Calculated properties

| Crystal | Space group | System | Method | Remark | Result | expt. |
|---|---|---|---|---|---|---|
| PdRh2 | P-3m1 | - | HISS | - | density of states N(E) averaged over approximately EF ± 0.2 eV 0.943 states/eV per atom; avg. Fermi velocity vF 4.893 10⁵ m/s | - |
| MgVGe | P4/nmm | - | HSEsol | - | density of states N(E) averaged over approximately EF ± 0.2 eV 0.427 states/eV per atom; Hill shear modulus 61.21 GPa; modulus of elasticity (Hill average) 153.5 GPa; second-order elastic constant C11 164.1 GPa; second-order elastic constant C12 99.21 GPa; second-order elastic constant C13 47.16 GPa | - |
| AuTe2S | Cm | - | DFT-HSE06 | - | calculated electronic band gap 0.00 eV | - |
| Ra2ZnSeO6 | Fm-3m, #225 | - | DFT-r2SCAN | without LO-TO splitting | maximum zone-center phonon frequency (no LO-TO splitting) 586 cm⁻¹ | - |
| Mg2SnPbS2Se2 | Cm, #8 | +1% [001] uniaxial strain | PBE0-1/3 | - | calculated electronic band gap 2.52 eV | - |
| 4H-ZnS | - | -2% [11-20] uniaxial strain | DFT-PBEsol | - | ε(0) 8.8 | unstrained ZnS (sphalerite, F-43m): static permittivity 8.3 (mineral) |
| ordered BeSn0.5Ge0.5P2 | I-4, #82 | with the lattice vectors of Be2SnSiP4 | SCAN0 | - | calculated electronic band gap 2.36 eV | - |
| V2MoIr | Fm-3m, #225 | - | DFT-PBEsol | - | electron-phonon resistivity at 300 K 47.0 μΩ cm | - |
| CsSbO2 | C2/c | - | revPBE0 | - | calculated smallest direct gap 4.213 eV | - |
| CaZnO2 | Cmcm | - | DFT-r2SCAN | - | formation energy from the elements -2.36 eV/atom | - |
| ordered SnS0.2Se0.4Te0.4 | I4mm, #107 | - | CAM-B3LYP+SOC | - | atomic volume 31.5 Å³/atom | - |
| PtGe2 | Pnnm, #58 | biaxial ε∥ = -2%, (001) plane | r2SCAN+SOC | - | density of states N(E) averaged over approximately EF ± 0.2 eV 0.424 states/eV per atom | - |
| ordered Cd0.25Hg0.25Zn0.5S | I-4, #82 | - | DFT-PBEsol | - | calculated electronic band gap 0.97 eV | - |
| AuC2N3 | Cmcm, #63 | biaxial ε∥ = -2.4%, (001) plane | GW (G₀W₀@PBE) | - | calculated electronic band gap 3.66 eV | - |
| TaHfWMo | P4mm, #99 | - | DFT-PBEsol | - | bulk modulus B0 208 GPa | - |
| TaMoCuPt | Pmmm, #47 | - | PET-OMAD-S (machine-learned potential) | - | formation energy from the elements -0.23 eV/atom | - |